Calculated properties

compound & space group & case & theory & remark & result \\
\hline
tantalum diantimonide & C2/m & - & PBEsol & - & density of states N(E) averaged over approximately E$_F$ ± 0.2 eV 0.135 states/eV per atom \\
(110)-oriented body-centered tetragonal tin surface & I4/mmm & thickness t = 15.1 Å & LDA & - & density of states N(E) averaged over approximately E$_F$ ± 0.2 eV 0.523 states/eV per atom \\
rhombohedral bismuth & R$\bar{3}$m & - & LDA & doubtful & density of states N(E) averaged over approximately E$_F$ ± 0.2 eV 0.056 states/eV per atom \\
Au2AgSn & P-6m2 & (11-20) surface, 4.2 Å film & PBE+D3(BJ) & - & density of states N(E) averaged over approximately E$_F$ ± 0.2 eV 0.446 states/eV per atom \\
B20 MnSi & P213 & (001) surface, 9.0 Å film & PBE & - & density of states N(E) averaged over approximately E$_F$ ± 0.2 eV 0.553 states/eV per atom; spin polarization near E$_F$ -35.17 %; maximum local spin moment 2.669 μB \\
niobium nitride & - & (11$\bar{2}$0) slab, about 9 Å thick, with scandium in place of the outermost niobium & PBEsol & - & density of states N(E) averaged over approximately E$_F$ ± 0.2 eV 0.393 states/eV per atom \\
Zr$_2$NiZnAl$_2$ & C2/m & - & vdW-DF-C09 & - & density of states N(E) averaged over approximately E$_F$ ± 0.2 eV 0.735 states/eV per atom \\
(001)-oriented rock salt titanium nitride surface & Fm$\bar{3}$m & thickness t = 6.4 Å & PBE & - & density of states N(E) averaged over approximately E$_F$ ± 0.2 eV 0.417 states/eV per atom \\
(110)-oriented molybdenum surface & Im$\bar{3}$m & thickness t = 11.2 Å & PW91 & - & density of states N(E) averaged over approximately E$_F$ ± 0.2 eV 0.849 states/eV per atom \\
AgCu$_2$Sn & Ama2 & - & PBEsol+D3(BJ) & - & density of states N(E) averaged over approximately E$_F$ ± 0.2 eV 0.272 states/eV per atom \\
RhPd & P4/mmm & - & PBE & - & density of states N(E) averaged over approximately E$_F$ ± 0.2 eV 1.759 states/eV per atom; average v$_F$ 3.552 10⁵ m/s \\
(010)-oriented CrB-type zirconium monosilicide surface & - & thickness t = 5.0 Å & PBEsol & - & density of states N(E) averaged over approximately E$_F$ ± 0.2 eV 0.513 states/eV per atom \\